Calculated properties

unfunctionalized (101̄0) face of ZnO in the wurtzite structure, surface Zn atom (bonded to 3 O, and to S of the adsorbate; level with the adsorbate-free surface's top heavy atom) beside intact adsorbed EtSH, at a coverage of 0.75/nm² by r²SCAN ΔSCF on r²SCAN+rVV10 geometries (remark: its lab check passed, but had no case like this; its calibration, in a metal, may not carry over; at best metastable, as a reacted form is lower) => BE(Zn 2p3/2) relative to E_vac of the surface prior to adsorption (single-line experimental calibration) 1026.44 eV